At the r2SCAN+U level, BaSr2CoO5 [I4/mcm] shows an rms vibrational amplitude of barium along a single axis at T = 298 K of 0.088 Å, an rms vibrational amplitude of strontium along a single axis at T = 298 K of 0.081 Å, an rms vibrational amplitude of cobalt along a single axis at T = 298 K of 0.070 Å and an rms vibrational amplitude of oxygen along a single axis at T = 298 K of 0.107 Å.
According to r²SCAN, SrMg$_{2}$CrN$_{4}$ [Pmn2$_{1}$] (at 600 K) has a median free path ℓ of the phonons that carry heat of 23 nm, a median v$_{g}$ (heat carriers) of 3.2 km s⁻¹ and a median lifetime of heat-carrying phonons of 6.5 ps.
At the r²SCAN level, AgInSiS4 [I-4] (remark: signs depend on the cell's orientation) shows an electro-optic tensor element r$_{41}$ of 4.58 pm/V, an electro-optic tensor element r$_{63}$ of 3.48 pm/V, an electro-optic tensor element r$_{13}$ of -3.18 pm/V and an electro-optic tensor element r$_{51}$ of -3.01 pm/V.
According to r²SCAN, CaTaIr$_{2}$Al [I$\bar{4}$m2] has a ρ(300 K) of 44.0 μΩ·cm.
At the HSE06 with spin–orbit coupling level, electrons in HfSe2 [R-3m] shows a Seebeck coefficient at 300 K and a carrier concentration of 1e+18 cm⁻³ of -528 μV/K, a Seebeck coefficient at 300 K and a carrier concentration of 1e+19 cm⁻³ of -331 μV/K, a Seebeck coefficient at 300 K and a carrier concentration of 1e+20 cm⁻³ of -150 μV/K and a Seebeck coefficient at 300 K and a carrier concentration of 1e+21 cm⁻³ of -41 μV/K.
According to r²SCAN, CuZn2WO6 [P1] (remark: without LO-TO splitting) has a highest optical phonon frequency at Γ of 843 cm^-1.
At the r²SCAN level, Tb$_{3}$ONSe$_{2}$ [C2/m] shows a clamped-ion dielectric permittivity ε(∞) of 6.06, an ε$_{ion}$ of 8.98, a refraction index of 2.46, an optical birefringence of 0.095, a normal-incidence reflectance below the band gap of 0.178 and an electronic polarizability volume of 22.0 Å³ per formula unit.
At the r²SCAN level, SrAl$_{2}$Sb$_{2}$O$_{7}$ [R32] shows a highest longitudinal piezoelectric constant e of 0.18 C m⁻², a largest longitudinal piezoelectric modulus d of 2.7 pC/N, a highest piezoelectric d constant for shear deformation of 5.6 pC/N, a hydrostatic charge coefficient d$_{h}$ (absolute value) of 0.0 pC/N, a largest longitudinal open-circuit electric field per unit uniaxial stress of 33.8 mV m/N and a maximum thickness-mode electromechanical coupling coefficient k_t² of 0.3 %.
At the HSE06 with spin–orbit coupling level, BaTeSe [Imm2] shows an undoped electrical conductivity over relaxation time along the c axis at 300 K of 1.9 ×10¹⁸ per Ω m s, an undoped electrical conductivity over relaxation time along the c axis at 600 K of 1.9 ×10¹⁸ per Ω m s and an undoped electrical conductivity over relaxation time along the c axis at 900 K of 1.9 ×10¹⁸ per Ω m s.
According to r2SCAN+U, CrVO4-type titanium(III) phosphate [Cmcm] (at 300 K) has a lattice thermal conductivity along the a axis within a single 100 nm grain of 14 W/m·K, a κ$_{L}$ along b in a single 100 nm grain of 8.7 W/m·K and an intragrain lattice thermal conductivity along c for a grain size of 100 nm of 11 W/m·K.
At the r2SCAN with spin–orbit coupling level, conduction electrons in Rb$_{2}$SnO$_{2}$ [P2$_{1}$2$_{1}$2$_{1}$] shows a Seebeck coefficient at 600 K and a carrier concentration of 1e+18 cm⁻³ of -682 μV/K, a Seebeck coefficient at 600 K and a carrier concentration of 1e+19 cm⁻³ of -485 μV/K, a Seebeck coefficient at 600 K and a carrier concentration of 1e+20 cm⁻³ of -292 μV/K and a Seebeck coefficient at 600 K and a carrier concentration of 1e+21 cm⁻³ of -115 μV/K.
According to r²SCAN, cuprous oxide [Pn$\bar{3}$m] has a distance between the nearest copper and oxygen atoms of 1.84 Å.
According to HSE06 with spin–orbit coupling, electrons in MgHgSe2 [Cm] has a Seebeck coefficient at 600 K and a carrier concentration of 1e+18 cm⁻³ of -336 μV/K, a Seebeck coefficient at 600 K and a carrier concentration of 1e+19 cm⁻³ of -156 μV/K and a Seebeck coefficient at 600 K and a carrier concentration of 1e+20 cm⁻³ of -49 μV/K.
At the r2SCAN with spin–orbit coupling level, conduction electrons in orpiment (arsenic trisulfide) [P2$_{1}$/c] shows a Seebeck coefficient at 600 K and a carrier concentration of 1e+18 cm⁻³ of -714 μV/K, a Seebeck coefficient at 600 K and a carrier concentration of 1e+19 cm⁻³ of -515 μV/K, a Seebeck coefficient at 600 K and a carrier concentration of 1e+20 cm⁻³ of -318 μV/K and a Seebeck coefficient at 600 K and a carrier concentration of 1e+21 cm⁻³ of -126 μV/K.
According to HSE06 with spin–orbit coupling, conduction electrons in Mg$_{6}$SiO$_{8}$ [Fm$\bar{3}$m] has a Seebeck coefficient at 300 K and a carrier concentration of 1e+18 cm⁻³ of -372 μV/K, a Seebeck coefficient at 300 K and a carrier concentration of 1e+19 cm⁻³ of -184 μV/K and a Seebeck coefficient at 300 K and a carrier concentration of 1e+20 cm⁻³ of -54 μV/K.
According to r2SCAN+U, BaMn3(P2O7)2 [P21/c] (at 600 K) has a lattice thermal conductivity κ$_{L}$ of 1.4 W/m·K, an isotope-pure lattice thermal conductivity (LTC) of 1.4 W/m·K, a phonon thermal conductivity for a grain size of 100 nm of 1.3 W/m·K, a phonon thermal diffusivity of 0.49 mm²/s, an isochoric heat capacity per unit volume of 2.83 MJ/(m³ K) and an anharmonic phonon linewidth as a percentage of phonon frequency (weighted by heat capacity) of 4.5.
At the r2SCAN+U level, Rb$_{3}$Cr(OH)$_{6}$ [R$\bar{3}$c] (remark: has imaginary modes) shows a maximum phonon frequency of 3788 cm^-1 and a highest longitudinal-optic mode frequency at the Brillouin zone centre of 3788 cm^-1.
At the r²SCAN level, gallium phosphite [P6$_{3}$/m] (at 300 K) shows a phonon thermal conductivity along the a axis of 1.6 W/m·K, a κ$_{L}$,b of 1.6 W/m·K and a lattice part of the thermal conductivity along c of 6.0 W/m·K.
According to r2SCAN+U, NiPtO4 [Cmmm] (at 600 K) has a frequency below which phonons contribute 50% of κ$_{L}$ in 100 nm grains of 123 cm^-1 and a frequency below which phonons contribute 90% of κ$_{L}$ in 100 nm grains of 258 cm^-1.
According to r2SCAN+rVV10, GaSiS$_{3}$ [P$\bar{3}$1m] (at 600 K) has a phonon thermal conductivity along the a axis of 2.2 W/m·K, a κ$_{L}$,b of 2.2 W/m·K and a lattice part of the thermal conductivity along c of 0.85 W/m·K.
At the r²SCAN level, Cs2RbCdH5 [I4/mcm] (remark: has imaginary modes; without LO-TO splitting) shows a highest optical phonon frequency at Γ of 1410 cm^-1.
At the r2SCAN and r2SCAN+rVV10 level, alpha-(UO$_{2}$)$_{2}$(C$_{2}$O$_{4}$)(OH)$_{2}$·2H$_{2}$O shows a static k value of 6.4.
According to r2SCAN with spin–orbit coupling, holes in La$_{3}$AgGeS$_{7}$ [P6$_{3}$] has a Seebeck coefficient at 300 K and a carrier concentration of 1e+18 cm⁻³ of 587 μV/K, a Seebeck coefficient at 300 K and a carrier concentration of 1e+19 cm⁻³ of 391 μV/K, a Seebeck coefficient at 300 K and a carrier concentration of 1e+20 cm⁻³ of 210 μV/K and a Seebeck coefficient at 300 K and a carrier concentration of 1e+21 cm⁻³ of 65 μV/K.
According to r2SCAN with spin–orbit coupling, BaCdSbF [P4/nmm] (remark: The undoped crystal's own electrons and holes change the coefficient by 10 μV/K or more up to 10¹⁹ per cm³ at 600 K and up to 10¹⁹ at 900 K, and the second set's often at heavier doping and lower temperature too. Those values, of which some even have their sign reversed, hang on the gap, and on giving electrons and holes the same relaxation time. r2SCAN usually makes a gap too narrow. HSE06 gives these bands a gap of 0.65 eV) has an intrinsic thermopower at 300 K with a scattering rate proportional to the density of states of -528 μV/K, an intrinsic thermopower at 600 K with a scattering rate proportional to the density of states of -311 μV/K and an intrinsic thermopower at 900 K with a scattering rate proportional to the density of states of -243 μV/K.
According to r2SCAN+U, TbCoO3 [Pnma] (at 300 K) has a frequency ω at which the normalized cumulative κ$_{L}$ reaches 50% of 70 cm^-1 and a frequency ω at which the normalized cumulative κ$_{L}$ reaches 90% of 243 cm^-1.
At the r2SCAN+U level, A-site-ordered spinel LiFeCr$_{4}$O$_{8}$ (remark: without LO-TO splitting) shows a highest optical phonon frequency at Γ of 683 cm^-1.
According to r²SCAN, Gd$_{5}$Pt$_{3}$ [P6$_{3}$/mcm] (remark: has imaginary modes) has a maximum imaginary frequency in the phonon spectrum (given as negative) of -47 cm^-1 and a maximum phonon frequency of 156 cm^-1.
At the r²SCAN level, HoWB$_{4}$ [Pbam] (at 300 K) shows a lattice thermal conductivity κ$_{L}$ of 39 W/m·K, an isotope-pure lattice thermal conductivity (LTC) of 41 W/m·K, a phonon thermal conductivity for a grain size of 100 nm of 13 W/m·K, a phonon thermal diffusivity of 15 mm²/s, an isochoric heat capacity per unit volume of 2.60 MJ/(m³ K) and an anharmonic phonon linewidth as a percentage of phonon frequency (weighted by heat capacity) of 0.34.
At the r2SCAN with spin–orbit coupling level, Ba5Ti2N6 [P-1] shows an intrinsic thermopower at 900 K of -750 μV/K.
According to r2SCAN with spin–orbit coupling, electrons in Y2AgAuO4 [P-6m2] has a Seebeck coefficient at 900 K and a carrier concentration of 1e+18 cm⁻³ of -637 μV/K, a Seebeck coefficient at 900 K and a carrier concentration of 1e+19 cm⁻³ of -439 μV/K, a Seebeck coefficient at 900 K and a carrier concentration of 1e+20 cm⁻³ of -247 μV/K and a Seebeck coefficient at 900 K and a carrier concentration of 1e+21 cm⁻³ of -104 μV/K.
According to HSE06 with spin–orbit coupling, conduction electrons in C$_{14}$H$_{12}$CdN$_{8}$S$_{2}$ [P$\bar{1}$] (remark: The electrons are so heavy that they may hop rather than move in bands, which the calculation assumes) has a Seebeck coefficient at 600 K and a carrier concentration of 1e+18 cm⁻³ of -738 μV/K, a Seebeck coefficient at 600 K and a carrier concentration of 1e+19 cm⁻³ of -539 μV/K, a Seebeck coefficient at 600 K and a carrier concentration of 1e+20 cm⁻³ of -340 μV/K and a Seebeck coefficient at 600 K and a carrier concentration of 1e+21 cm⁻³ of -132 μV/K.
According to r2SCAN with spin–orbit coupling, conduction electrons in magnesium silicon phosphide [Pna2$_{1}$] has a Seebeck coefficient at 900 K and a carrier concentration of 1e+18 cm⁻³ of -737 μV/K, a Seebeck coefficient at 900 K and a carrier concentration of 1e+19 cm⁻³ of -539 μV/K, a Seebeck coefficient at 900 K and a carrier concentration of 1e+20 cm⁻³ of -342 μV/K and a Seebeck coefficient at 900 K and a carrier concentration of 1e+21 cm⁻³ of -150 μV/K.